Computed values

We ran r2SCAN+rVV10 on Ag$_2$PuBr$_6$ [P2$_1$/c] and found that its mean electron mass is 10.00 electron masses.
We ran r2SCAN+U+rVV10 on V$_3$SeI$_7$ [P1] and found that its Curie temperature is 62 K, its mean field temperature is 138 K, its Curie Weiss temperature is 136 K, its magnon bandwidth is 65 meV, its spin wave stiffness is 52 meV Å² and its exchange stiffness is 0.35 pJ/m.
We ran DFT-r2SCAN on cubic caesium lead fluoride [Pm$\bar{3}$m] and found that its gap slope with pressure is -99.7 meV/GPa, its theoretical gap slope with log volume is 4.58 eV, its theoretical least direct gap slope with log volume is 4.58 eV and its hydrostatic bulk modulus is 45.9 GPa.
When CaMg$_2$Pt$_2$ [P4/mbm] is calculated with DFT-r2SCAN, the plasma frequency is 5.10 eV, the rms Fermi velocity is 7.28 ×10⁵ m/s, the resistivity times mean free path is 15.3 ×10⁻¹⁶ Ω m², the lowest plasma frequency is 4.02 eV, the highest plasma frequency is 5.56 eV and the resistivity times mean free path along best axis is 13.4 ×10⁻¹⁶ Ω m².
When BaCaMg2Pd [P4/mmm] is calculated with DFT-r2SCAN, the interband ε2 (3 eV) is 7.6 and the interband ε2 (5 eV) is 3.5.
We ran DFT-r2SCAN on Hf$_4$RhAg [P4/mmm] and found that its states at the Fermi level is 0.51 per eV per atom.
When Nb$_2$Mn$_5$AlB$_2$ [P4/mbm] is calculated with DFT-r2SCAN, the field gradient Vzz (Nb) is 3.52 ×10²¹ V/m², the field gradient's asymmetry (Nb) is 0.00, the quadrupole coupling size (Nb) is 27.2 MHz, the highest NQR line (Nb) is 4.53 MHz, the field gradient Vzz (Al) is 0.35 ×10²¹ V/m² and the field gradient's asymmetry (Al) is 0.00.
When LiFeAs2O7 [C2] is calculated with r2SCAN+U, the density is 4.19 g/cm³.
We ran DFT-r2SCAN on La$_2$IrPtZn [P4/nmm] and found that its nearest neighbours (Pt–Zn) is 2.64 Å and its nearest neighbours (La–Ir) is 2.71 Å.
We ran r2SCAN+rVV10 on C$_4$H$_8$Br$_2$CuN$_2$O$_4$ [C2/c] and found that its mean Bader basin volume (N) is 9.0 Å³, its mean Bader basin volume (H) is 3.3 Å³, its mean Bader basin volume (Cu) is 11.3 Å³, its mean Bader basin volume (C) is 10.4 Å³, its mean Bader basin volume (O) is 15.7 Å³ and its mean Bader basin volume (Br) is 35.6 Å³.
When Ba2ZnTeSe5 [Cmc21] is calculated with r2SCAN+rVV10, the electrons per atom (filled shells, Te 5p) is 3.2, the electrons per atom (filled shells, Se 4p) is 5.0 and the band centre from the valence band top (filled shells, Se 4p) is -1.86 eV.
When Cs4MnBr6 [R-3c] is calculated with r2SCAN+U+rVV10, the nearest neighbours (Mn–Br) is 2.75 Å and the nearest neighbours (Cs–Br) is 3.50 Å.
When Tl$_2$Cu(SeO$_4$)$_2$·6H$_2$O Tutton's salt is calculated with DFT-r2SCAN, the electron density of states mass is 15 m_e, the effective density of conduction states at 300 K is 1.4e+21 per cm³, the distance to the next conduction band of its spin is 0.00 eV, the distance to the conduction bottom of the other spin is 2.10 eV, the hole density of states mass is 14 m_e and the effective density of valence states at 300 K is 1.3e+21 per cm³.
When LaRh$_3$Si$_7$ [R$\bar{3}$c] is calculated with DFT-r2SCAN, the wavelength (dip in reflectance) is 700 nm and the reflectance (dip in reflectance) is 47 %.
When Rb$_2$AsO$_3$F [Pnma] is calculated with DFT-HSE06, the theoretical band gap is 5.55 eV.
We ran r2SCAN+rVV10 on C8H22Al2F2N2O8P2 [P-1] and found that its mean Bader charge (F) is -0.89 e.
We ran r2SCAN+rVV10 on Rb2S [Pnma] and found that its elastic constant (C44) is 5.8 GPa, its elastic constant (C55) is 9.5 GPa and its elastic constant (C66) is 10.1 GPa.
We ran r2SCAN+rVV10 on Rb$_2$HoYS$_4$ [P2/m] and found that its nearest neighbours (Ho–S) is 2.75 Å, its nearest neighbours (Y–S) is 2.76 Å and its nearest neighbours (Rb–S) is 3.29 Å.
When KLiBiCl5 [C2/c] is calculated with r2SCAN+rVV10, the electrons per atom (filled shells, K 3p) is 6.0, the band centre from the valence band top (filled shells, K 3p) is -11.59 eV, the electrons per atom (filled shells, Bi 6s) is 2.0, the band centre from the valence band top (filled shells, Bi 6s) is -8.82 eV, the electrons per atom (filled shells, Bi 6p) is 1.8 and the electrons per atom (filled shells, Cl 3p) is 5.6.
When CaTeO$_4$ (calcium tellurate) [Pbcn] is calculated with DFT-HSE06, the theoretical least direct gap is 4.35 eV, the theoretical band gap with spin-orbit coupling is 4.36 eV and the theoretical least direct gap with spin-orbit coupling is 4.36 eV.
We ran DFT-r2SCAN on Mo$_2$MnFe$_5$B$_2$ [P4/mbm] and found that its states at the Fermi level is 0.73 per eV per atom.
We ran r2SCAN+U on ZnNi$_2$O$_4$ [P1] and found that its hole mass (at 15° from a) is 1.8 m_e, its hole mass (at 15° from the normal to the ac plane) is 3.7 m_e and its hole mass (at 4° from c) is 19 m_e.
We ran DFT-r2SCAN on CsHgBe2F8 [C2/m] and found that its energy of formation is -2.65 eV per atom.
We ran DFT-r2SCAN on IrPtGa2 [P4/mmm] and found that its electrons per atom (filled shells, Ir 5d) is 8.1, its band centre from the Fermi level (filled shells, Ir 5d) is -3.25 eV, its electrons per atom (filled shells, Pt 5d) is 8.9, its band centre from the Fermi level (filled shells, Pt 5d) is -4.38 eV, its electrons per atom (filled shells, Ga 4s) is 1.0 and its band centre from the Fermi level (filled shells, Ga 4s) is -8.31 eV.
When CsHgGa$_2$I$_8$ [P$\bar{3}$] is calculated with r2SCAN+rVV10, the nearest neighbours (Ga–I) is 2.55 Å, the nearest neighbours (Hg–I) is 3.22 Å and the nearest neighbours (Cs–I) is 4.24 Å.
We ran DFT-r2SCAN on Mg$_6$In$_2$Ga [C2/m] and found that its interband ε2 (0.5 eV) is 163, its interband ε2 (0.75 eV) is 105, its interband ε2 (1 eV) is 82, its interband ε2 (1.25 eV) is 49, its interband ε2 (1.5 eV) is 36 and its interband ε2 (2 eV) is 17.
We ran r2SCAN+rVV10 on Rb$_2$PbGeCl$_6$ [P1] and found that its volume is 30.6 Å³ per atom.
When LaCu$_2$AlGe [P4/nmm] is calculated with DFT-r2SCAN, the states at the Fermi level per eV per atom of its element (La 5d) is 0.68, the states at the Fermi level per eV per atom of its element (La 4f) is 0.076, the states at the Fermi level per eV per atom of its element (Cu 3d) is 0.12, the states at the Fermi level per eV per atom of its element (Al 3p) is 0.37, the states at the Fermi level per eV per atom of its element (Ge 4s) is 0.021 and the states at the Fermi level per eV per atom of its element (Ge 4p) is 0.38.
When Al$_2$(AsO$_4$)(OH)$_3$ [C2/m] is calculated with DFT-r2SCAN, the mean Bader basin volume (Al) is 3.3 Å³, the mean Bader basin volume (H) is 1.8 Å³, the mean Bader basin volume (As) is 7.8 Å³ and the mean Bader basin volume (O) is 16.1 Å³.
When CuCd(AsO$_4$)(OH) [Pnma] is calculated with DFT-r2SCAN, the elastic constant (C44) is 36.8 GPa, the elastic constant (C55) is 34.7 GPa and the elastic constant (C66) is 29.2 GPa.
When Zr$_6$NbRh$_2$ [C2/m] is calculated with DFT-r2SCAN, the energy of formation is -0.31 eV per atom.
We ran r2SCAN shifted to the HSE06 gap on ordered Sr$_{0.5}$Ca$_{0.5}$O$_2$ [C2/m] and found that its refractive index at long wavelengths is 1.73, its electronic permittivity is 2.98, its refractive index at 589 nm is 1.75, its birefringence at long wavelengths is 0.187, its birefringence at 589 nm is 0.196 and its Abbe number is 49.